Simulation summary

According to r²SCAN+rVV10, the reaction H2S(g) → S(surface) + H2(g) on S-covered Mo(211) at a coverage of 6.2 S atoms/nm², starting from the clean surface (0.97 nm^2 surface supercell) (remark: this method missed its lab check; r2SCAN+rVV10's magnetism here may be an artefact) has an avg. reaction energy, zero to current coverage of -2.88 eV.
According to r²SCAN+rVV10, the reaction O(surface) + 1/2 S2(g) → S(surface) + 1/2 O2(g) on initially bare tetragonal SrTiO3(001), SrO-ended, after replacing 9.9 O per nm² by S (1.21 nm^2 surface supercell) (remark: not checked against measurements; the slab may be too thin; this coverage is unstable against its neighbours, or a lower structure was missed) has an avg. reaction energy, zero to current coverage of 1.83 eV.
At the rev-vdW-DF2//r²SCAN+rVV10 level, the reaction HCl(g) → Cl(surface) + 1/2 H2(g) on Cl-adsorbed ZrN(100) (θ = 1.2 Cl/nm², initially adsorbate-free surface) (0.84 nm^2 surface supercell) (remark: not checked against measurements) shows an avg. reaction energy, zero to current coverage of -2.29 eV.
At the r²SCAN+rVV10 level, the reaction S(g) → S(surface) on initially bare Au(100), after adsorbing 17.8 S per nm² (1.34 nm² cell) (remark: this method missed its lab check; a rebuilt layer, which a real surface needn't reach) shows an avg. reaction energy, zero to current coverage of -3.29 eV.
According to rev-vdW-DF2//r²SCAN+rVV10, the reaction 1/2 N2(g) → N(surface) on N-covered Ru(10-10) at a coverage of 4.4 N atoms/nm², starting from the clean surface (0.92 nm^2 surface supercell) (remark: r2SCAN+rVV10 missed its lab check; r2SCAN+rVV10's magnetism here may be an artefact) has an avg. reaction energy, zero to current coverage of -0.79 eV and a mean ΔE_rxn from 2.2 nm⁻² up to this coverage of -0.82 eV.
At the r²SCAN+rVV10 level, the reaction 1/2 Cl2(g) → Cl(surface) on reconstructed, initially clean β-Si3N4(0001) surface with 5.3 adsorbed Cl atoms per nm² (1.50 nm^2 surface supercell) (remark: not checked against measurements; a rebuilt layer, which a real surface needn't reach; its edge-sharing tetrahedra may be unusually reactive) shows an avg. reaction energy, zero to current coverage of -2.43 eV and a mean ΔE_rxn from 4.0 nm⁻² up to this coverage of -2.17 eV.
At the HSE06//r²SCAN+rVV10 level, the reaction 1/2 S2(g) → S(surface) on initially bare Ge(100), with buckled dimers (p(2×2)), after adsorbing 3.1 S per nm² (1.28 nm² cell) (remark: r2SCAN+rVV10 missed its lab check on metals; a rebuilt layer, which a real surface needn't reach) shows an avg. reaction energy, zero to current coverage of -1.60 eV and a mean ΔE_rxn from 1.6 nm⁻² up to this coverage of -1.59 eV.
According to RPBE//r²SCAN+rVV10, the reaction HF(g) → HF(surface, split or whole) on initially bare hexagonal La2O3(0001), after adsorbing 7.5 HF per nm² (1.20 nm² cell) (remark: not checked against measurements; a rebuilt layer, which a real surface needn't reach) has an avg. reaction energy, zero to current coverage of -2.03 eV and a mean ΔE_rxn from 5.8 nm⁻² up to this coverage of -2.06 eV.
At the rev-vdW-DF2//r²SCAN+rVV10 level, the reaction HF(g) → F(surface) + 1/2 H2(g) on F-covered Pd(111) at a coverage of 3.8 F atoms/nm², starting from the clean surface (0.79 nm^2 surface supercell) (remark: r2SCAN+rVV10 missed its lab check; its electronic state is in doubt; r2SCAN+rVV10's magnetism here may be an artefact) shows an avg. reaction energy, zero to current coverage of 0.57 eV.
At the r²SCAN+rVV10 level, the reaction N(g) → N(surface) on initially bare Nb(110), after adsorbing 9.8 N per nm² (0.92 nm² cell) (remark: this method missed its lab check; a rebuilt layer, which a real surface needn't reach) shows an avg. reaction energy, zero to current coverage of -7.70 eV.
According to r²SCAN+rVV10, the reaction HF(g) → HF(surface, split or whole) on HF-covered rutile SnO2(110) (7.0 HF/nm², initially bare) (1.29 nm^2 surface supercell) (remark: not checked against measurements; sensitive to the slab's thickness) has an avg. reaction energy, zero to current coverage of -1.65 eV and a mean ΔE_rxn from 4.7 nm⁻² up to this coverage of -0.72 eV.
According to HSE06//r²SCAN+rVV10, the reaction HCl(g) → HCl(surface, split or whole) on initially bare α-quartz SiO2(0001), closed by siloxane bridges, after adsorbing 3.5 HCl per nm² (1.44 nm² cell) (remark: not checked against measurements; a rebuilt layer, which a real surface needn't reach) has a mean ΔE_rxn from 2.8 nm⁻² up to this coverage of -0.24 eV.